crystal; space group; system; measured; method; remark; result
Zn4Sn3SiP8; C2; +2.4% biaxial strain in the (001) plane; -; HSE06; -; "a-axis lattice constant 8.105 Å; b 11.39 Å; unit-cell parameter c 7.822 Å; theoretical density 4.110 g cm⁻³; mean NN distance 2.387 Å; shortest center-to-vertex distance in the Sn coordination polyhedron 2.500 Å"
cubic GaN; -; -0.8% uniaxial deformation along [110]; unstrained GaN (cubic, F-43m): band gap = 3.3 eV; LDA; -; calculated minimum direct band gap 1.698 eV
CaMg5ZnCu; C2/c; -; -; HSE12s; doubtful: it includes the strain energy of another functional's geometry; energy per atom referenced to the Imm2 atomic arrangement 1.678 meV/atom
C10HgMn2O10; No. 2; (010) biaxial strain, ε = +3%; -; rVV10; -; "E_strained − E_unstrained 1.523 meV/atom; ⟨σ∥⟩ (tension positive) 0.474 GPa"